Calculated properties

When gaseous RhCp(CO)⁻ (doublet, anion of: carbonyl(cyclopentadienyl)rhodium) is calculated with ωB97X-D3(BJ), the Hirshfeld charge on the Rh atom is 0.02 e, the Hirshfeld charge on the cyclopentadienyl ligand is -0.61 e, the Hirshfeld charge on the carbonyl ligand is -0.41 e, the Hirshfeld spin population on the Rh atom is 0.78, the Hirshfeld spin population on the cyclopentadienyl ligand is 0.12 and the Hirshfeld spin population on the carbonyl ligand is 0.10.
We ran ωB97X-D3(BJ) on gaseous Hf(NMe2)3(OMe)⁺ (doublet, cation of: tris(dimethylamido)(methoxo)hafnium) and found that its zero-point energy is 7.808 eV.
When an O atom (bonded to 3 Ga; 3.80 Å from the defect) at interstitial H (charge +1; as a hydroxyl; nearest metals Ga at 2.3 Å, Ga at 2.4 Å, Ga at 2.5 Å, Ga at 2.8 Å and Ga at 3.4 Å) in non-crystalline In-Ga oxide of metal composition In:Ga = 1:5 is calculated with r2SCAN meta-GGA (remark: such values missed their lab check; a learned potential made the glass; includes a lasting rearrangement of the glass), the quadrupole coupling C_Q of ¹⁷O is 4.59 MHz and the field-gradient asymmetry η is 0.23.
We ran r2SCAN+rVV10 on a substrate-free ZrO2 film 5 cation layers thick, cut parallel to the (-111) plane of the monoclinic P21/c crystal (NH3 adsorbed on both faces, 3 per 44 Å² on each) (remark: not checked against measurements) and found that its surface energy (mean of both faces, relative to the crystal and free NH3 at 0 K) is 0.28 J/m², its energy relative to the bulk monoclinic (P21/c) phase and free NH3 at 0 K is 76.6 meV per cation and its energy change from the bare film (per NH3 taken up, negative if favorable) is -1.003 eV.
We ran PBEsol ΔSCF on r2SCAN+rVV10 geometries on a surface N atom (bonded to 2 Si, and to Si of the adsorbate; 1.3 Å below the adsorbate-free surface's top heavy atom) beside the adsorbed product of the step N-H* + N-SiH(NMe2)2* → (N)2SiH(NMe2)* + HNMe2 (earlier: SiH(NMe2)3 binds at N-H and loses NMe2 as HNMe2) on β-Si3N4(0001) with 6.0 NH2 and 6.0 NH per nm² (coverage 0.67 per nm²) (remark: its lab check passed, but had no case like this; the product may have lower forms) and found that its core-level N 1s binding energy (from the vacuum level of the adsorbate-free surface, calibrated to one measured line) is 400.91 eV and its core-level N 1s binding-energy shift (relative to the substrate's own line) is 0.36 eV.
When a surface Mo atom (bonded to 10 Mo, and to O of the adsorbate; 0.2 Å above the adsorbate-free surface's top heavy atom; one of 2 alike) beside intact adsorbed W(CO)6 on pristine molybdenum (110) substrate (adsorbate coverage of 0.89 per nm²) is calculated with r2SCAN on r2SCAN+rVV10 geometries (remark: partly dissociated, with a bond stretched by over 18%), the Bader charge of Mo (ground state) is 0.17 e, the Bader charge of Mo (with the core hole, counting its charge) is -0.24 e and the range of the initial-state Mo 3d5/2 shifts over the like atoms (highest less lowest) is 0.05 eV.
When a surface F atom (bonded to 3 Mg, and to Al of the adsorbate; 0.2 Å above the adsorbate-free surface's top heavy atom) beside intact adsorbed AlCl3 on fluorinated MgO(111), with 13.1 bridging F per nm² (adsorbate coverage of 1.09 per nm²) is calculated with r2SCAN ΔSCF on r2SCAN+rVV10 geometries (remark: its lab check passed, but had no case like this), the core-level F 1s binding energy (from the vacuum level of the adsorbate-free surface, calibrated to one measured line) is 693.11 eV.
When substitutional gold on the tin site (Au_Sn) in rutile tin dioxide in P42/mnm, no. 136 (q = +1, w/o free-carrier scattering, directional avg.) is calculated with r2SCAN + T-matrix and Boltzmann transport (remark: this method missed its lab check on dopants that give free carriers; the defect's scattering is probably a little low), the lattice thermal conductivity at 300 K (1e17 defects/cm³) is 47.1 W/(m K), the lattice thermal conductivity at 300 K (1e18 defects/cm³) is 47.0 W/(m K), the lattice thermal conductivity at 300 K (1e19 defects/cm³) is 46.2 W/(m K), the lattice thermal conductivity at 300 K (1e20 defects/cm³) is 39.6 W/(m K) and the lattice thermal conductivity at 300 K (1e21 defects/cm³) is 21.5 W/(m K).
When SiF3N(CH3)2 adspecies on the Si termination of TaSi2(10-12) is calculated with rev-vdW-DF2, the zero-point energy change on adsorption is 0.03 eV, the net Bader charge on the adsorbate is 0.00 e, the work function change on adsorption (one adsorbate per 1.53 nm²) is -0.50 eV and the highest harmonic wavenumber of the adsorbate is 3022 cm-1.
When a Ga atom (neighbours O at 1.87, 1.89, 1.91, 1.96 and 2.14 Å; nearest metal Zn at 2.78 Å; 4.55 Å from the defect) at an O vacancy (charge +1; the missing O was bonded to 1 Ga and 3 Zn; nearest metals Ga at 1.9 Å, Zn at 2.5 Å, Zn at 2.6 Å, Zn at 2.7 Å and Ga at 3.6 Å) in non-crystalline Ga-Zn oxide of metal composition Ga:Zn = 1:1 is calculated with LAK on r2SCAN geometries (remark: not checked against measurements; a learned potential made the glass; the isotropic part lacks core polarization; this form is never the stable one in HSE06), the isotropic ⁶⁹Ga hyperfine coupling is 70.9 MHz, the principal ⁶⁹Ga hyperfine value (smallest in size) is 67.0 MHz, the principal ⁶⁹Ga hyperfine value (middle in size) is 67.5 MHz and the principal ⁶⁹Ga hyperfine value (largest in size) is 78.2 MHz.
When an H atom (of a hydroxyl; nearest O at 0.973 and 2.42 Å; its O has Zn at 2.21 Å (which has 4 O), In at 2.26 Å (6 O), In at 2.43 Å (6 O)) at interstitial H (charge +1; as a hydroxyl; nearest metals Zn at 2.6 Å, In at 2.6 Å, In at 2.7 Å, Ga at 3.3 Å and Ga at 3.6 Å) in amorphous InGaZnO4 of low density (4.75 g/cm³) is calculated with r2SCAN meta-GGA (remark: such values missed their lab check, which had only other elements; a learned potential made the glass; includes a lasting rearrangement of the glass), the quadrupole coupling C_Q of ²H is 0.283 MHz and the field-gradient asymmetry η is 0.02.
We ran transition-state theory on ωB97M-V//r2SCAN+rVV10 on the reaction C4H10O3P* + H2O → BuPO3H2 + OH* at a full inhibitor layer of butylphosphonic acid (bound by BuPO3H2 + OH* → PC4H10O3* + H2O; 4.7 per nm²) on amorphous Ta2O5 with 4.7 OH per nm² (1.27 nm² cell, gas at 10 Pa) (remark: r2SCAN+rVV10 missed its lab check on layers' densities and losses; one patch of a glass that a learned potential made; the reference surface relaxed to a lower form; the slab has a lower form) and found that its Arrhenius activation energy of desorption of the gaseous product (250 °C) is 1.98 eV and its log10 of the rate constant of desorption of the gaseous product in s⁻¹ (250 °C) is 2.9.
When orthorhombic MgAlSi in Pnma, no. 62 (at the r2SCAN equilibrium geometry, lattice constants ordered b < a < c) is calculated with r2SCAN meta-GGA, the ballistic conductance per area (across the (001) plane) is 0.567 ×10¹⁵ S/m², the ballistic conductance per area (across the (100) plane) is 0.274 ×10¹⁵ S/m², the ballistic conductance per area (across the (010) plane) is 0.660 ×10¹⁵ S/m², the ballistic conductance per area (across the (110) plane) is 0.582 ×10¹⁵ S/m², the ballistic conductance per area (across the (101) plane) is 0.410 ×10¹⁵ S/m² and the ballistic conductance per area (across the (011) plane) is 0.623 ×10¹⁵ S/m².
When the reaction SiHCl3* → SiHCl2* + Cl* on Co(0001) is calculated with optB88-vdW//rev-vdW-DF2 (remark: the same calculation in rev-vdW-DF2 missed its lab check; it probably has a faster way to split; the saddle is mainly another motion than the bond's breaking; a reactant or product has no intact minimum; further bonds break past the saddle), the activation barrier from the adsorbed reactant is 0.48 eV and the energy of the transition state relative to the gas-phase reactant is -0.05 eV.
When dissociative electron attachment to gas-phase ZrOCl2 yielding ZrCl2⁻ + O is calculated with B2GP-PLYP-D3(BJ)//ωB97X-D3(BJ) (remark: not checked against measurements), the thermochemical threshold energy at 0 K is 6.22 eV.
When the reaction Si-C + HF → Si-F + H-C of one molecule with one Si-C bond in hydrogenated amorphous silicon carbonitride (a-SiCN:H, 39 at.% H, Si36N22C28H54 cell) (at one 1.85 Å bond picked as typical, with the attacked Si bonded to 1 H, 1 N and 2 C, and the leaving C to 1 H and 3 Si at angles of 106°, 110° and 116° to the bond, before the molecule comes) is calculated with r2SCAN+rVV10 (remark: the glass is a bond-switching model), the Bader charge of the attacked Si is 2.83 e and the Bader charge of the leaving C is -2.12 e.
We ran LAK ΔSCF on r2SCAN geometries on the nearest metal to an H on metal at an O vacancy holding two H (charge 0) in non-crystalline Ga-Zn oxide of metal composition Ga:Zn = 2:1 (remark: not checked against measurements; a learned potential made the glass) and found that its core-level Ga 2p binding-energy shift (relative to its element's mean in the defect-free film, mean over 4 sites where that is Ga) is 0.17 eV, its core-level Ga 2p binding-energy shift (relative to its element's mean in the defect-free film, lowest of 4 sites where that is Ga) is 0.07 eV, its core-level Ga 2p binding-energy shift (relative to its element's mean in the defect-free film, highest of 4 sites where that is Ga) is 0.37 eV and its scatter (1σ) of the core-level Ga 2p binding-energy shift (over 4 sites where that is Ga) is 0.14 eV.
When the gas-phase dipolar dissociation e⁻ + C2H6 → CH3⁺ + CH3⁻ + e⁻ (parent molecule: ethane) is calculated with PBE0-D3(BJ)//ωB97X-D3(BJ) (remark: not checked against measurements), the thermochemical threshold energy at 0 K is 13.81 eV.
When the gas-phase reaction Ni(acac)2 → Ni(acac) + acac (acac: acetylacetonate) is calculated with r2SCAN-D4//PBE0-D3(BJ) (remark: not checked against measurements; the program warned about an electronic state; a ground state's spin is unsure), the reaction enthalpy at 298 K is 395.8 kJ/mol.
When a free-standing [110] nanowire (d = 0.94 nm) of cubic NiAl (nickel monoaluminide) in Pm-3m, no. 221 (24-atom Al12Ni12 repeat unit, axial transport at 300 K) is calculated with r2SCAN meta-GGA (remark: not checked against measurements), the ballistic conductance is 7.80 G₀, the ballistic conductance per cross-sectional area is 0.869 ×10¹⁵ S/m², the ratio to the bulk's ballistic conductance per area is 0.845 and the ratio to the bulk's conductivity (at the same constant relaxation time) is 0.657.
We ran ωB97M-V//ωB97X-D3(BJ) on gaseous MoCl3 (name: molybdenum trichloride) and found that its change in the cation's energy on relaxing from the neutral's geometry is -0.23 eV and its change in the anion's energy on relaxing from the neutral's geometry is -0.75 eV.
When the Σ51 (117)[1-10] symmetric tilt grain boundary in diamond-cubic C is calculated with r2SCAN meta-GGA (remark: not checked against measurements; a lower structure may exist; may not be converged), the work of separation is 6.92 J/m².
When the reactant complex of the gas-phase oxidative addition Rh(C2H4)(acac) + CH3CH2I → Rh(C2H4)(C2H5)(acac)I (singlet; acac: acetylacetonate) is calculated with ωB97X-D3(BJ), the entropy at 298 K and 1 bar relative to the separated reactants is -171.9 J/(mol K) and the total Hirshfeld charge on the first reactant's atoms is -0.21 e.
When an ordered monolayer of the phosphonic acid C6H6F9O3P (R-PO(OH)2 → RPO3H* + ½ H2, R = 1H,1H,2H,2H-perfluorohexyl) on pristine (111) facet of Cu (surface density 2.6 molecules per nm², 1 in each cell) is calculated with r2SCAN+rVV10 on rev-vdW-DF2 geometries (remark: not checked against measurements), the reaction energy per molecule (from the uncoated surface and the gas, negative if favourable) is -1.72 eV and the work function of the uncoated surface is 4.97 eV.
We ran PBEsol ΔSCF on r2SCAN geometries on an N atom (bonded to 1 C at 1.37 Å, 2 Ti at 2.00 to 2.14 Å and 1 Hf at 2.44 Å; bonded to the added C; 1.2 Å outside the electrode's outer plane) at C on O's site (in the electrode's outer plane) in a stack of sandwich of non-crystalline HfO2 between TiN(001) slabs (oxygen content raised by 5.2 atoms per nm²) (remark: atoms' shifts narrowly missed their lab check; one small model of the interface; the stack has a lower, rebuilt form; includes a wider rearrangement of the stack; atoms move off their sites) and found that its core-level N 1s binding energy (from the Fermi level, calibrated to one measured line) is 397.08 eV, its core-level N 1s binding-energy shift (relative to the mean line inside the electrode without the defect) is -0.42 eV, its initial-state part of the N 1s shift (relative to the mean line inside the electrode without the defect) is -0.42 eV and its final-state (screening) part of the N 1s shift (relative to the mean line inside the electrode without the defect) is 0.00 eV.
When an extra Ru atom in amorphous Zr2Al2O7 (charge 0, mean over cells' lowest sites) is calculated with r2SCAN meta-GGA (remark: not checked against measurements; a learned potential made the glass), the solution energy (against bulk Ru) is 3.24 eV and the solution energy (against a free Ru atom) is -3.04 eV.
When the Σ3 (55-7)/(-1-13)[1-10] asymmetric tilt grain boundary in fcc Au is calculated with r2SCAN meta-GGA (remark: not checked against measurements; a lower structure may exist; may depend on the cell's size), the work of separation to the crystal's plain, relaxed faces is 1.71 J/m².
We ran DD-RSH-CAM on substitutional yttrium on the aluminum site (Y_Al) in monoclinic ordered Ga0.125Al0.875N in Cm, no. 8 (ordered alloy, Wyckoff position 2a, coordinated by 4 N at an average distance of 1.90 Å) and found that its transition level above valence band (+1/0) is 0.71 eV and its transition level below conduction band (+1/0) is 5.27 eV.
When cubic Rh (rhodium) in Fm-3m, no. 225 (biaxial tension, εxx = εyy, σzz = 0, z ⊥ (110)) is calculated with RPBE, the mean in-plane true stress (at 0.8% biaxial strain) is 3.90 GPa, the mean in-plane true stress (at 2% biaxial strain) is 9.23 GPa, the mean in-plane true stress (at 4% biaxial strain) is 16.7 GPa, the mean in-plane true stress (at 6% biaxial strain) is 22.4 GPa and the mean in-plane true stress (at 8% biaxial strain) is 26.7 GPa.
When Gd-substituted wurtzite AlN (16.7% cation-site substitution) ((0001) film, +1% epitaxial strain, one Al40Gd8N48 SQS supercell) is calculated with r2SCAN meta-GGA (remark: the same calculation in r2SCAN+rVV10 missed its lab check), the optical permittivity perpendicular to c is 4.84 and the optical permittivity along c is 4.95.
We ran B2GP-PLYP-D3(BJ)//ωB97X-D3(BJ) on the gas-phase dissociative ionization e⁻ + Mo(EtCp)2H2 → Mo(EtCp)H2⁺ (rearranged) + EtCp + 2 e⁻ (remark: not checked against measurements) and found that its thermochemical threshold energy at 0 K is 11.84 eV.
When the reaction SiCl2(g) + H* → SiHCl2* (insertion in a surface bond) at a surface Si atom on H-covered 4H-SiC(0001) (0.98 nm² cell) is calculated with r2SCAN+rVV10, the Si-Si distance at the transition state (a bond that the reaction forms) is 2.52 Å, the Si-H distance at the transition state (a bond that the reaction forms) is 1.72 Å, the Si-H distance at the transition state (a bond that the reaction breaks) is 1.71 Å and the lower bound on the transition state's imaginary frequency is 210 cm-1.